DFT results

VO(PO4) (P4/n) was studied in r²SCAN+rVV10 shifted to the HSE06 gap, where its RI at 589 nm (polarization ⊥ c) equals 2.17 and its refractive index n in the crystallographic c direction at λ = 589 nm equals 2.18.

Within r²SCAN+U shifted to the HSE06 gap, KCeVWO6 (Cm) is found to have a refractive index n in the crystallographic c direction at λ = 589 nm of 2.44, a refractive index along the b axis at 589 nm of 2.81 and an index of refraction for 589 nm light polarized perpendicular to the bc-plane of 4.24.

Within r²SCAN+rVV10 shifted to the HSE06 gap, K4BeAs2 (R-3m) is found to have a RI at 589 nm (polarization ⊥ c) of 2.31 and a refractive index n in the crystallographic c direction at λ = 589 nm of 2.85.

Sb6O15S2 (Ccc2, orthorhombic) was studied in r²SCAN shifted to the HSE06 gap, where its RI at 589 nm (along a) equals 2.03, its refractive index along the b axis at 589 nm equals 2.09 and its refractive index n in the crystallographic c direction at λ = 589 nm equals 2.07.